Simulation summary

compound & symmetry & functional & theoretical band gap [eV] \\
\hline
tetragonal Nb$_{4}$O$_{5}$ & P4$_{2}$/nmc & hybrid DFT (HSE06) & 0.87 \\
BaSrO2 & R-3m & G0W0 with spin-orbit coupling & 4.58 \\
ternary skutterudite Rh$_{2}$Ge$_{3}$Se$_{3}$ & - & G0W0 with spin-orbit coupling & 1.09 \\
orthorhombic ZnBe$_{2}$S$_{3}$ & Fdd2 & G0W0 with spin-orbit coupling & 4.72 \\
monoclinic Sr$_{8}$Cu$_{4}$Mn$_{6}$O$_{15}$S$_{4}$ & C2/m & hybrid DFT (HSE06) & 0.00 \\
monoclinic LiAs & P2$_{1}$/c & DD-r2SCANH with spin-orbit coupling & 1.05 \\
cubic ordered Ge$_{0.125}$Si$_{0.875}$ & P$\bar{4}$3m & G0W0 with spin-orbit coupling & 1.09 \\
orthorhombic Sr$_{2}$ZnS$_{3}$ & Pnma & evGW0 & 4.29 \\
monoclinic PbHgS & P2$_{1}$/m & r2SCANh & 1.18 \\
orthorhombic ScTeSe & Cmcm & hybrid DFT (HSE06) & 0.00 \\
hexagonal Cr$_{7}$RuN$_{16}$ & P$\bar{6}$m2 & hybrid DFT (HSE06) & 0.00 \\
triclinic Na$_{12}$Co$_{4}$NbO$_{4}$(CO$_{3}$)$_{4}$(PO$_{4}$)$_{3}$ & P1 & r2SCAN+U & 3.62 \\
tetragonal SrMg$_{2}$In$_{2}$ & I4/mmm & r2SCAN+rVV10 & 0.00 \\
MgAl2GeN4 & I-42m & hybrid DFT (HSE06) & 4.73 \\
triclinic Y$_{4}$Zr$_{3}$O$_{12}$ & P1 & hybrid DFT (HSE06) & 5.99 \\
MgFe2O6 & P-31m & DFT (r2SCAN) & 0.87 \\